Simulation summary

compound	symmetry	case	method	remark	result
α-Al₂O₃	R3̄c	complex formed by a C-on-Al substitution and a Mg-on-Al substitution, charge +2, spin 1, about C1 symmetry, nucleus: C with 3 O at 1.29 to 1.30 Å, part of the defect, 2.83 Å from the atom with the most spin	r2SCAN on HSE06 geometries	in a test radical the isotropic part was over 25% off the all-electron value	isotropic ¹³C hyperfine coupling constant 0.02 MHz; dipolar part of the ¹³C hyperfine interaction, (A∥ − A_iso)/2 0.52 MHz
indium gallium oxide (amorphous, 1 In per 1 Ga)	-	Ga atom (neighbours O at 1.84, 1.87 and 1.87 Å; H at 1.67 Å; nearest metal Ga at 2.98 Å; 1.67 Å from the defect) at an O vacancy holding one H (charge +1; as H on metal; the missing O was bonded to 3 Ga; nearest metals Ga at 1.7 Å, Ga at 2.0 Å, Ga at 2.3 Å, Ga at 3.3 Å and In at 3.5 Å)	DFT-r2SCAN	such values missed their lab check; a learned potential made the glass	nuclear quadrupole coupling constant C_Q of ⁷¹Ga -11.4 MHz; EFG asymmetry parameter η 0.56
Al(Me-amd)Cl₂ on IrAl(110) terminated by both Al and Ir	-	Me-amd: N,N'-dimethylacetamidinate	r2SCAN+rVV10//rev-vdW-DF2	the same calculation in rev-vdW-DF2 missed its lab check on binding energies	harmonic-oscillator adsorption free energy at 10 Pa, 400 °C -0.03 eV
indium gallium oxide (amorphous, 1 In per 5 Ga)	-	O atom (bonded to 1 In and 2 Ga; 3.65 Å from the defect) at an O vacancy (charge +2; the missing O was bonded to 3 Ga; nearest metals Ga at 1.9 Å, Ga at 2.2 Å, Ga at 2.8 Å, Ga at 3.0 Å and Ga at 3.3 Å)	LAK on r2SCAN geometries	such values missed their lab check; a learned potential made the glass; includes a lasting rearrangement of the glass	¹⁷O quadrupole coupling constant (C_Q) 4.87 MHz
an extra Co atom in amorphous SiO2 with one OH group to six Si	-	charge +1, mean over cells	DD-PBE0 on r2SCAN geometries	not checked against measurements; the glass is a bond-switching model	diffusion barrier for 10 Å of travel starting at the global-minimum site 0.92 eV
gallium zinc oxide (amorphous, 1 Ga per 5 Zn)	-	Zn atom (bonded to 4 O; 3.88 Å from the defect) at an O vacancy (charge 0; the missing O was bonded to 1 Ga and 2 Zn; nearest metals Ga at 1.5 Å, Zn at 1.5 Å, Zn at 1.8 Å, Ga at 3.1 Å and Zn at 3.2 Å)	LAK on r2SCAN geometries	such values missed their lab check; a learned potential made the glass	zinc-67 quadrupolar coupling C_Q 25.6 MHz
beta-SiC	-	W-on-Si substitution, spin magnetic moments of 0 and 1 μB in charge states +2 and +1, respectively	DFT-r2SCAN	this method missed its lab check	(2+/1+) CTL above the VBM 0.82 eV; (2+/1+) CTL below the CBM 0.90 eV
amorphous Ga-Zn oxide (Ga:Zn = 1:2)	-	Ga atom (bonded to 4 O; 2.37 Å from the defect) at an O vacancy (charge 0; the missing O was bonded to 2 Ga and 1 Zn; nearest metals Zn at 1.5 Å, Ga at 1.9 Å, Ga at 2.4 Å, Zn at 3.2 Å and Zn at 3.4 Å)	HSE06 on r2SCAN geometries	such values missed their lab check; a learned potential made the glass	nuclear quadrupole coupling constant C_Q of ⁷¹Ga 20.8 MHz
H-covered InN(0001̄) surface	-	reaction SiH4(g) + H* → SiH3* + H2(g) (exchange with a surface group; the molecule's H atom bonds to the surface group's H atom, and the rest of the molecule stays on the surface) at a surface N atom, fractional H surface coverage 0.75, slab supercell with 1.30 nm² surface area per side	r2SCAN+rVV10	-	Bader charge on the reacting N atom in the transition state -1.45 e; Bader charge on the reacting Si atom in the transition state 2.84 e
MgO	Fm-3m	Ni on Mg's site, in its lowest form at each charge	DFT-HSE06	the supercell may bias an open shell's anisotropy; not checked against measurements	isotropic elastic dipole in charge state 0 (positive for lattice expansion) -0.6 eV
CaF₂	Fm3̄m	Rh-on-Ca substitution	DD-RSH-CAM	a further charge may be stable; a charge may not be stable	lower end of the stable charge-state range -5 e
otherwise H-covered diamond(111)	-	reaction H2O(g) → OH* + H* (dissociative adsorption) at two neighbouring top atoms (bare C and bare C), 0.88 nm² cell	r2SCAN+rVV10	a structure isn't fully relaxed	ZPE correction to the activation barrier, relative to the adsorbed state -0.07 eV
Ni(tmeda)Cl₂* + AlH₂* → Ni(tmeda)Cl* + AlH₂Cl* over Al-terminated NiAl(100)	-	tmeda: tetramethylethylenediamine	r2SCAN+rVV10//rev-vdW-DF2	the same calculation in rev-vdW-DF2 missed its lab check; the barrier may be too low, as DFT didn't follow the whole path; the barrier may be far too high, as the path may not begin at the reactant's lowest pose	activation energy Ea (reference: reactants adsorbed separately) 1.01 eV
additional rhodium atom in the amorphous TeO₂ matrix	-	q = +1 e, averaged over the simulation cells	HSE06 on r2SCAN geometries	not checked against measurements; a learned potential made the glass; a lower path may be missing	diffusion barrier for 10 Å of travel starting at the global-minimum site 2.54 eV
InAl3As4	P-43m	Cd on Al's site, an ordered alloy, in the growth that favours it most, with chemical potentials relative to the elements of -0.23 eV for Cd and -1.15 eV for Al	r2SCAN with HSE06 band edges	not checked against measurements	E_f(q = 0, EF = E_VBM) 1.01 eV; E_f(q = -1, EF = E_VBM) 1.20 eV; formation energy with the Fermi level at midgap 0.12 eV
S in-diffusion saddle point for the mixed Al–Ru termination of RuAl(110)	-	S at 1.3 at./nm², between its strongest binding sites 0 to 2.15 Å and 2.15 to 4.3 Å under the surface	rev-vdW-DF2	the saddle leads to a state with a displaced host atom	largest atomic displacement in the host lattice 1.22 Å; host deformation energy 3.99 eV
Si-Si bond scission of the silicon model cluster SiF₃-SiF₃ by F⁻ in water	-	associative pathway, 3 additional explicit waters, etchant concentration 1 mol/L	ωB97M-V/SMD//B3LYP-D4	this method missed its lab check; no saddle was found, so a constrained structure stands in for it	relative Gibbs energy of TS1 (Si-O bond forming and H transfer, 25 °C, separated reactants taken as zero) 12.3 kJ/mol
rutile TiO₂	P4₂/mnm	vanadium-on-Ti substitution, spin magnetic moments of 0 and 1 μB in charge states +1 and 0, respectively	DFT-HSE06	depends on the cell's size; such barriers missed their lab check, and real ones can be far lower	Eb (Marcus), electron capture, q = +1 0.05 eV
Fe_4 on low-temperature (α) cristobalite SiO₂(101), 4.9 F·nm⁻²	-	no reaction with the surface	HSE06+D3(BJ)//r2SCAN+rVV10	the same calculation in r2SCAN+rVV10 missed its lab check; rests on an intact structure that is metastable against reacting with the surface	energy change on going from the flat-lying to the heaped or upright form -0.56 eV
reaction Mo(N(CH3)2)4(g) + 12 HCOOH(g) → Mo(s) + 7 CO2(g) + 10 CO(g) + 12 H2(g) + 3 CH4(g) + 4 NH3(g)	-	-	optB88-vdW//rev-vdW-DF2	this method missed its lab check, putting depositions too far uphill	electronic energy of reaction 7.72 eV; reaction free energy at 200 °C with each gas at 1 bar -9.91 eV; reaction free energy at 300 °C with each gas at 1 bar -12.92 eV; reaction free energy at 400 °C with each gas at 1 bar -15.95 eV
Ga replacing Si near the interface of Si₃N₄ on the polar Al₀.₂₅Ga₀.₇₅N surfaces	-	3.7 Å into the amorphous Si3N4 from interface 2, the N face, (000-1), of Al0.25Ga0.75N against Si3N4, at a site bonded to 4 N	DFT-HSE06	one site in one model	net spin moment, q = -1 0.00 μ_B; nearest-neighbour distance of the Ga atom (Ga–N), q = -1 1.907 Å; atomic charge of Ga in the intrinsic atomic orbital basis, charge state -1 0.91 e
SiCO glass without hydrogen (carbon content 9 at.%, represented by Si₄₂C₁₀O₆₄)	-	reaction Si-C + CH3OH → Si-OCH3 + H-C of one molecule with one Si-C bond, on average for 3 bonds taken as representative	r2SCAN on r2SCAN+rVV10 geometries	barely checked against measurements; the glass is a bond-switching model; probably about 0.2 eV too low, to judge by coupled cluster on molecules	ΔE‡ (relative to the separated gas molecule and glass) 3.14 eV
missing O atom with 2 H atoms added, near the boundary of monoclinic HfO₂(001) on amorphous SiO₂	-	2.0 Å into the a-SiO₂ from interface 1	DFT-HSE06	one site in one model; shallow levels aren't counted; the passivant doesn't stay bonded at the defect	equilibrium defect charge state for EF at the monoclinic HfO₂ VBM 4 e; equilibrium charge state q for EF at the monoclinic HfO₂ CBM 0.00 e
InGaZnO₄ (R3m) with [Nb_Ga] = 4.9×10²⁰ cm⁻³ (4% of all Ga sites)	-	crystalline, Ga and Zn in distinct layers, ordered neutral dopants, lattice constants fixed at pristine r2SCAN values, dopant site symmetry m, SOC neglected	DFT-r2SCAN	the same calculation in HSE06 missed its lab check; the Fermi level is uncertain	Fermi energy referenced to the VBM 2.865 eV; absorption-edge blueshift 1.122 eV